First-principles data

We ran r²SCAN on the (101) Y2Ni4Ga3 surface (space group Cmce, #64) (no spin) and found that its γ_surf is 1.4 J/m2.